DFT results

When an O atom (bonded to 1 In, 1 Ga and 1 Zn; 2.67 Å from the defect) at an O vacancy (charge +2; the missing O was bonded to 1 In and 2 Ga; nearest metals In at 2.1 Å, Ga at 2.6 Å, Ga at 2.6 Å, In at 3.3 Å and Zn at 3.4 Å) in amorphous InGaZnO4 of low density (5.53 g/cm³) is calculated with DFT (r2SCAN) (remark: not checked against measurements; a learned potential made the glass; without the cell's charged background, about 0.2 eV higher per unit of positive charge; with the core hole its sign may differ), the initial-state contribution to the O 1s binding energy shift from the average over O atoms in the defect-free film is -0.11 eV and the initial-state O 1s core-level binding energy shift relative to the same atom in the defect-free structure is 0.04 eV.